Calculated properties

Crystal; Space group; Case; Theory; Result
Y3GaSe2; Immm; at 6 GPa; DFT-r2SCAN; "d_max from Se to its first coordination shell 2.861 Å; relative volume variation -6.876 %"
Cd2Hg4Se3S3; P1; +2% biaxial strain in the (010) plane; DFT-r2SCAN; "d_max from Se to its first coordination shell 2.710 Å; out-of-plane strain normal to (010) -2.078 %"
Se2S; P21; at 4 GPa; r2SCAN+D3(BJ); "d_max from Se to its first coordination shell 2.394 Å; relative volume variation -16.03 %"
USSe; Pnma, #62; +1% uniaxial strain along [100]; DFT-PBEsol; "d_max from Se to its first coordination shell 3.570 Å; strain averaged over the two transverse directions -0.330 %"
Ti2ZrMoSe8; C2/m, #12; +3% biaxial strain in the (100) plane; r2SCAN+rVV10; "d_max from Se to its first coordination shell 2.684 Å; out-of-plane strain normal to (100) -2.773 %"
Cu2SiSe3; Cc, #9; +3% biaxial strain in the (100) plane; DFT-r2SCAN; "d_max from Se to its first coordination shell 2.489 Å; out-of-plane strain normal to (100) -1.818 %"
ZrTiSe3Te; Cm, #8; -2% biaxial strain in the (100) plane; r2SCAN+rVV10; "d_max from Se to its first coordination shell 2.666 Å; out-of-plane strain normal to (100) 1.226 %"
Hf3Ti2S5Se5; Cm; -2% biaxial strain in the (010) plane; r2SCAN+D3(BJ); "d_max from Se to its first coordination shell 2.681 Å; out-of-plane strain normal to (010) 0.558 %"
NiSbSe4; C2/m, #12; at 2 GPa; r2SCAN+rVV10; "d_max from Se to its first coordination shell 2.429 Å; relative volume variation -4.455 %"
Cd4Hg2SeSTe4; C222; -0.5% biaxial strain in the (001) plane; DFT-HSE06; "d_max from Se to its first coordination shell 2.704 Å; out-of-plane strain normal to (001) 0.656 %"
Sc4AsSe3; Cmmm, #65; -1.5% uniaxial strain along [010]; DFT-r2SCAN; "d_max from Se to its first coordination shell 2.818 Å; strain averaged over the two transverse directions 0.210 %"
TaSe5; Cmcm, #63; at 1.5 GPa; r2SCAN+D3(BJ); "d_max from Se to its first coordination shell 2.633 Å; relative volume variation -4.508 %"
C7H4F2Se; P2_1/m, #11; at 0.5 GPa; HSE06+D3; "d_max from Se to its first coordination shell 1.815 Å; relative volume variation -5.759 %"
Mg8SeTe7; Pmm2, #25; +3% uniaxial strain along [010]; DFT-HSE06; "d_max from Se to its first coordination shell 2.652 Å; strain averaged over the two transverse directions -1.039 %"
Pb6SSeTe4; Cm, #8; -1% biaxial strain in the (100) plane; DFT-HSE06; "d_max from Se to its first coordination shell 3.171 Å; out-of-plane strain normal to (100) 0.139 %"
TeSe; P1, #1; -1% uniaxial strain along [100]; HSE06+D3; d_max from Se to its first coordination shell 2.591 Å
Sc5GeSeS4; C2/m, #12; +2.4% biaxial strain in the (010) plane; DFT-r2SCAN; "d_max from Se to its first coordination shell 2.746 Å; out-of-plane strain normal to (010) -0.730 %"
Hf2Sn3Se10; C2/m; -0.75% biaxial strain in the (001) plane; r2SCAN+D3(BJ); "d_max from Se to its first coordination shell 2.755 Å; out-of-plane strain normal to (001) 0.457 %"
Tl2Cu2ZrSe4; C2/m; +0.5% biaxial strain in the (001) plane; DFT-HSE06; d_max from Se to its first coordination shell 2.722 Å
HfSn4S8Se2; C2/m; +1.5% biaxial strain in the (001) plane; r2SCAN+D3(BJ); "d_max from Se to its first coordination shell 2.696 Å; out-of-plane strain normal to (001) -1.480 %"
PbHgSe2; Amm2; at 1 GPa; r2SCAN+rVV10; "d_max from Se to its first coordination shell 2.977 Å; relative volume variation -2.520 %"
TaSe2; Fmm2, #42; +2% biaxial strain in the (010) plane; r2SCAN+D3(BJ); "d_max from Se to its first coordination shell 2.611 Å; out-of-plane strain normal to (010) -0.513 %"
BaSrAg2Au2Sn2Se8; P2, #3; -2% biaxial strain in the (001) plane; DFT-HSE06; "d_max from Se to its first coordination shell 2.560 Å; out-of-plane strain normal to (001) 3.277 %"
C4H9PO4Se; Pc, #7; at 2 GPa; HSE06+D3; "d_max from Se to its first coordination shell 1.933 Å; relative volume variation -11.48 %"
W2MoReSe8; Imm2, #44; +2% biaxial strain in the (010) plane; r2SCAN+D3(BJ); "d_max from Se to its first coordination shell 2.584 Å; out-of-plane strain normal to (010) -1.214 %"
Te3Se4; C2/m, #12; at 1.5 GPa; r2SCAN+D3(BJ); "d_max from Se to its first coordination shell 2.870 Å; relative volume variation -5.044 %"
GeSe2; Fdd2, #43; -2.4% biaxial strain in the (100) plane; DFT-r2SCAN; "d_max from Se to its first coordination shell 2.378 Å; out-of-plane strain normal to (100) 1.532 %"
Sc2Se3; Fddd; -; DFT-r2SCAN; d_max from Se to its first coordination shell 2.735 Å
BaAg2GeS3Se; P2_1, #4; -2% biaxial strain in the (100) plane; DFT-HSE06; "d_max from Se to its first coordination shell 2.917 Å; out-of-plane strain normal to (100) 3.206 %"
ZrMo2Se4Te2; Cm, #8; -1.5% biaxial strain in the (010) plane; r2SCAN+rVV10; "d_max from Se to its first coordination shell 2.707 Å; out-of-plane strain normal to (010) 1.807 %"
Cu2HfSSe2; C2/m, #12; +1.2% uniaxial strain along [010]; DFT-HSE06; "d_max from Se to its first coordination shell 2.851 Å; strain averaged over the two transverse directions -0.354 %"
orthorhombic Bi2Se3; Pnma, #62; +0.75% biaxial strain in the (001) plane; DFT-r2SCAN; "d_max from Se to its first coordination shell 3.215 Å; out-of-plane strain normal to (001) -0.524 %"